Calculated properties

Calculations on a W(Ta)[0] center (next to 8 Ta) in WTa2 (P4/mmm, no. 123) (supercell size: 24 atoms, chemical potential limit: W-rich) with MACE-MPA-0 (machine-learned potential) yield a defect formation enthalpy ΔH_f of -0.3 eV.